DFT results

short-circuited thin-film capacitor of (001)-oriented P4mm PbTiO3 contacted by the SrO planes of two SrRuO3(001) electrodes, 17 cation planes thick, ending in TiO2, cubic perovskite SrRuO3 strained to fit the film, abrupt single-domain model, with Zr in place of all the outermost cations at its top interface, polarized toward the top interface, planes counted from the interface that the polarization points away from by r2SCAN+rVV10 (remark: not checked against measurements) -> average Bader charge of the cations in cation plane 1 2.30 e, average Bader charge of the cations in cation plane 2 1.44 e, average Bader charge of the cations in cation plane 3 2.31 e, average Bader charge of the cations in cation plane 4 1.44 e, average Bader charge of the cations in cation plane 5 2.31 e, average Bader charge of the cations in cation plane 6 1.44 e
clean Mo(110) surface versus an a-SiO2 surface with 4.1 OH groups per nm², initial uptake of MoCl5 after the inhibitor aniline (100 Pa; a full layer wherever it stays), precursor pressure of 10 Pa by transition-state theory on optB88-vdW//r2SCAN+rVV10 (no better than guessing on published processes) (remark: r2SCAN+rVV10 missed its lab check on sticking probabilities; first steps on ideal surfaces, not a film's selectivity; one patch of a glass that a learned potential made; the limits are for a further step that takes 1 s or no time; the slab has a lower form; this approach missed its lab check on selectivity; uptake on SiO2 may be too low) -> lower bound on the base-10 logarithm of the uptake rate on Mo(110) relative to SiO2 at 400 °C -1.0, upper limit of log10(R_Mo(110)/R_SiO2) for uptake at 400 °C 0.4
elementary step *CoO → *Co + *O on Co(0001) by optB88-vdW//rev-vdW-DF2 (remark: this method puts whole depositions too far uphill) -> reaction energy for separately adsorbed reactants and products -0.27 eV
AlOs (space group Pm$\bar{3}$m), substitutional Cl on the Al site by r²SCAN (remark: not checked against measurements) -> E_f − E_f,min for Cl sites, Os-rich limit bounded by zero native defect formation energy 0.15 eV, E_f − E_f,min for Cl sites, Al-rich limit bounded by zero native defect formation energy 2.07 eV, formation energy relative to the most stable Cl site, at the midpoint of the chemical potential range 1.11 eV
gas-phase silyl-transfer TS leading from the reactants MoO2Cl2 and SiH4 to the products MoO2(SiH3)Cl and HCl, singlet PES by ωB97X-D3(BJ) -> modulus of the imaginary frequency ω‡ 602 cm-1, Mo–H bond length (additional bond between the reactants) 2.04 Å, Mayer bond order of the extra molybdenum–hydrogen bond connecting the two reactant fragments 0.18, q_Hirshfeld (first reactant fragment) -0.10 e
Hf(OtBu)4 adsorbed on 4H-SiC(0001), with one OH on each top Si atom, non-dissociative adsorption, θ = 0.56 nm⁻² by RPBE-D3//r2SCAN+rVV10 (remark: not checked against measurements; an idealized termination) -> adsorption energy E_ads (negative = exothermic) -0.84 eV
amorphous In-Ga mixed oxide with a molar In-to-Ga ratio of 1:2, In atom (bonded to 6 O at 2.07 to 2.53 Å), melt-quench model no. 1, without defects by r²SCAN (remark: such values missed their lab check, which had only other elements; a learned potential made the glass) -> ¹¹⁵In quadrupolar coupling constant C_Q 244 MHz, asymmetry parameter of the nuclear quadrupole interaction 0.75
amorphous mixed oxide of indium, gallium and zinc in the atomic proportions 1:1:4, Ga atom (bonded to 4 O; 2.74 Å from the defect) at an O vacancy holding one H (charge -1; as H on metal; the missing O was bonded to 1 Ga and 2 Zn; nearest metals Zn at 1.6 Å, Zn at 1.7 Å, Zn at 2.1 Å, Zn at 2.2 Å and Zn at 3.3 Å) by LAK on r2SCAN geometries (remark: such values missed their lab check; a learned potential made the glass; it may ionize in a larger cell; metals trap two of the electrons, and in HSE06 such forms are almost never as stable as charge +1; includes a lasting rearrangement of the glass) -> NQCC C_Q for Ga-71 8.9 MHz
bare Ru(0001), reaction MoCl5 → MoCl5* (between the inhibitors) at a full inhibitor layer of butanal (bound by butanal → C4H7O* + ½ H2; 3.8 per nm²), 1.57 nm² cell by r2SCAN+rVV10 (remark: not checked against measurements; the adsorbed precursor is ionized, so this holds only at about one per cell; the top may be a constrained point on the way into the layer) -> transition-state energy relative to the adsorbed state 0.04 eV
SiGe:Bi (F-43m, [Bi] = 1.5×10²¹ cm⁻³, 6.25% of the Ge sublattice), neutral dopants arranged periodically in an ordered alloy, fixed undoped r2SCAN cell, without spin-orbit interaction by r²SCAN (remark: not checked against measurements) -> E_c(L) − E_CBM in the undoped host 0.421 eV, change in L-valley energy upon doping, measured from the conduction band edge 0.037 eV
clean Si0.25Ge0.75(001)-2×1, strained to the lattice of Si (−3.0%), reaction SiH2Cl2(g) → SiHCl2* + H* (dissociative adsorption) at the two atoms of one dimer (bare Si and bare Si), 2.36 nm² cell by transition-state theory on RPBE//r2SCAN+rVV10 (remark: r2SCAN+rVV10 missed its lab check on barriers; one random arrangement of the alloy) -> log10(rate/s⁻¹) per free site from the gas at 1 Torr, 300 °C -3.3, log10(rate/s⁻¹) per free site from the gas at 1 Torr, 400 °C -2.6, log10(rate/s⁻¹) per free site from the gas at 1 Torr, 500 °C -2.1
single phosphorus atom substituted into the platinum lattice 2.3 Å beneath the (111) face, P moves off-site on relaxation by rev-vdW-DF2 -> P height above the topmost atoms of the clean surface -0.96 Å, off-site displacement of P 1.67 Å, shortest P–Pt distance 2.17 Å, P Bader charge 0.75 e, greatest distance moved by a host atom 1.03 Å